tetragonal Zr4MoPd in P4/mmm by vdW-DF3-opt1 (remark: doubtful: it includes the strain energy of another functional's geometry) -> formation energy -0.25 eV per atom
triclinic CuInSnTe3Se in P1 by HSE06 hybrid DFT -> calculated minimum direct band gap 1.175 eV
triclinic As2OSeS in P1, -2.4% equibiaxial strain in (010), other strain components zero by PET-MAD-S 1.6+D3(BJ) (machine-learned potential) -> total energy per atom referenced to zero strain 3.756 meV per atom, mean in-plane normal stress in the tension-positive convention -1.242 GPa
orthorhombic Zn3Cd2In2S8 in F222, (001) plane strained biaxially by -1.2% by HSEsol -> frequency of the lowest Γ-point optical mode (negative values denote imaginary frequencies) 41.99 cm^-1